Within PET-MAD-S 1.6 (machine-learned potential), copper on the gold site in HfAuN in R-3m, rhombohedral (1/8 substitution) is found to have an energy of substitution of 0.9 eV.
Within r2SCAN+SOC, arsenic on the tin site (next to 4 Ag, 2 Cu and 8 Ni) in Ni8AgCu3Sn4 in P4/mmm, tetragonal (1/8 substitution) (remark: doubtful: it includes the strain energy of another functional's geometry) is found to have an energy of substitution of 0.2 eV.
Within HSE06, phosphorus on the carbon site in Ti2C in I41/amd, tetragonal (1/8 substitution) is found to have an energy of substitution of 0.9 eV.
Cobalt on the nickel site in Pt3Ni in Pmmm, orthorhombic (1/8 substitution) was studied in BEEF-vdW (remark: doubtful: it includes the strain energy of another functional's geometry), where its energy of substitution equals -0.1 eV.
Hafnium on the calcium site in SrCa2Pt9 in C2/m, monoclinic (1/6 substitution) was studied in optB88-vdW (remark: doubtful: it includes the strain energy of another functional's geometry), where its energy of substitution equals 0.8 eV.
Bi substituting for Se (site 3 of 3) in Pb4SnS2Se3 in R3m (1 in 12) was studied in r2SCAN+SOC (remark: doubtful: it includes the strain energy of another functional's geometry), where its energy of substitution equals 1.9 eV.
Bromine on the tellurium site in La3Te4 in I-43d, cubic (1/16 substitution) was studied in r2SCAN, where its energy of substitution equals 0.0 eV.
Within HSE06, gallium on the arsenic site in Ag3AsS4 in Pmn21, orthorhombic (1/4 substitution) (remark: doubtful: it includes the strain energy of another functional's geometry) is found to have an energy of substitution of 0.5 eV.
Scandium on the hafnium site in HfTaV2Ge2 in P4mm, tetragonal (1/4 substitution) was studied in PBEsol, where its energy of substitution equals -0.1 eV.
Within r2SCAN, platinum on the molybdenum site in MoAl5 in R-3c, rhombohedral (1/8 substitution) is found to have an energy of substitution of 0.4 eV.
Within r2SCAN, gallium on the silicon site (6-fold site) in BaAu6Si8 in R-3, rhombohedral (1/16 substitution) is found to have an energy of substitution of 0.0 eV.
Te substituting for As (6-fold site) in As2Se3 in C2/m (1 in 12) was studied in vdW-DF3-opt2 (remark: doubtful), where its energy of substitution equals 0.8 eV.
Within PBEsol, Pb substituting for In (11-fold site) in Ni4Ag3In3 in P-3m1 (1 in 9) is found to have an energy of substitution of 0.4 eV.
Within mBEEF, magnesium on the indium site in Cs2RbInI4 in P2/m, monoclinic (1/4 substitution) (remark: doubtful: it includes the strain energy of another functional's geometry) is found to have an energy of substitution of 0.9 eV.
Within r2SCAN, cadmium on the aluminum site in Sc4InAlN6 in P2/m, monoclinic (1/4 substitution) is found to have an energy of substitution of 4.3 eV.
Gallium on the scandium site (next to 3 Se and 3 Te) in Sc3Te2Se2 in P-1, triclinic (1/12 substitution) was studied in r2SCAN, where its energy of substitution equals 3.0 eV.
Within SevenNet-l3i5 (machine-learned potential), zinc on the mercury site (next to 2 Se and 2 Te) in ordered Cd0.6Hg0.4Se0.8Te0.2 in P1, triclinic (1/6 substitution) is found to have an energy of substitution of -0.8 eV.
Within r2SCAN, lead on the magnesium site (12-fold site) in Mg2Ge in P4/nmm, tetragonal (1/16 substitution) is found to have an energy of substitution of 1.4 eV.
Si substituting for C in MgTi2C in R-3m (1 in 7) was studied in PET-OMat-S (machine-learned potential), where its energy of substitution equals 2.8 eV.
Pb substituting for Mo (site 4 of 4) in W5Mo7 in P2/m (1 in 14) was studied in vdW-DF3-opt2 (remark: doubtful: it includes the strain energy of another functional's geometry), where its energy of substitution equals 3.0 eV.
Phosphorus on the selenium site in Ag3NO3Se in R3c, rhombohedral (1/4 substitution) was studied in r2SCAN+rVV10 (remark: doubtful: it includes the strain energy of another functional's geometry), where its energy of substitution equals -5.3 eV.
Tin on the gallium site in a sheet of ordered In0.75Ga0.25Se0.75S0.25 (1/4 substitution) was studied in WC (remark: doubtful: it includes the strain energy of another functional's geometry), where its energy of substitution equals 1.2 eV.
Molybdenum on the platinum site in Cu3Au-type PtCu3 (1/8 substitution) was studied in HSE06, where its energy of substitution equals 3.4 eV.
Within PET-OMat-S (machine-learned potential), niobium on the tin site in Cu2ZnSnS4 in Pmn21, orthorhombic (1/4 substitution) is found to have an energy of substitution of -0.8 eV.
Zinc on the gallium site in CaGaAlS4 in C2/c, monoclinic (1/6 substitution) was studied in r2SCAN+rVV10 (remark: doubtful: it includes the strain energy of another functional's geometry), where its energy of substitution equals 1.2 eV.
Se substituting for S (site 1 of 6) in NbWMoS6 in P3m1 (1 in 24) was studied in MACE-MPA-0 (machine-learned potential) (remark: doubtful: it includes the strain energy of another functional's geometry), where its energy of substitution equals 0.2 eV.
Within vdW-DF2, tin on the arsenic site in AlAs in P42/mnm, tetragonal (1/16 substitution) (remark: doubtful: it includes the strain energy of another functional's geometry) is found to have an energy of substitution of 2.3 eV.
Within PET-MAD-S 1.6 (machine-learned potential), Cd substituting for Ga (8-fold site) in SrLaGa2 in P-1 (1 in 16) is found to have an energy of substitution of 0.7 eV.
Within SevenNet-0 (machine-learned potential), gallium on the aluminum site (next to 6 Ni) in Pt2Ni2Cu2Al9 in P-3m1, trigonal (1/27 substitution) is found to have an energy of substitution of 0.4 eV.
Within PET-OMat-S+D3(BJ) (machine-learned potential), mercury on the zinc site in ZnBr2 in I-42d, tetragonal (1/10 substitution) is found to have an energy of substitution of 1.3 eV.
Within LDA, molybdenum on the yttrium site in M-YTaO4 (1/8 substitution) (remark: doubtful: it includes the strain energy of another functional's geometry) is found to have an energy of substitution of 8.0 eV.
Within r2SCAN, Ag substituting for Mg (next to 3 In, 3 Ir, 4 Mg and 1 Ni) in Mg4IrNiIn2 in P-6m2 (1 in 16) is found to have an energy of substitution of 0.3 eV.